Q: What does r2SCAN give for Ca3Si2O7 (space group Ima2)?
A: The hydrogenic donor ionization energy ED is 158.0 meV, the donor Bohr radius is 5.8 Å and the total (electronic + ionic) dielectric constant ε0 for screening of a point charge is 8.4.

Task: estimate the HSE06 result for monoclinic ErO9Ta3 (space group P21/m) (remark: 4f levels left out).
Answer: computed direct band gap 5.11 eV

Task: estimate the HSE06 result for Ba24CrW7O48 (space group Fm-3m).
Answer: magnetic moment per atom 0.00 Bohr magnetons per atom

Q: What does r2SCAN give for a neutral Bi vacancy in Bi2CdO4 (space group I41/amd) (Bi-rich)?
A: The energy of formation is 5.20 eV.

Task: estimate the HSE06 result for Mg3NiO4 (space group Pm-3m).
Answer: volume per atom 9.2 Å³/atom

Task: estimate the r2SCAN+rVV10 result for Zn4TeSe3 (space group R3m).
Answer: magnetic moment per atom 0.00 Bohr magnetons per atom

Task: estimate the HSE06 result for Cs2VSe3 (space group Cmcm).
Answer: computed band gap 1.39 eV

Task: estimate the r2SCAN result for a (121)-oriented tetragonal PdPt4 surface (space group I4/m).
Answer: γ_surf 1.66 J/m^2

Task: estimate the r2SCANh result for tetragonal Ag16Be7CdGe8S32 (space group I-4).
Answer: E_form -0.55 eV/atom

Q: What does HSE06 give for triclinic Ag16BiSe32Y15 (space group P1)?
A: The E_form is -1.35 eV/atom.

Task: estimate the r2SCAN result for tetragonal Rh2Si2Th (space group I4/mmm).
Answer: elastic shear modulus 97 GPa and modulus of elasticity 246 GPa

Q: What does r2SCAN+rVV10 give for a (101)-oriented orthorhombic Ge3La5N surface (space group Pnma)?
A: The work function is 2.82 eV.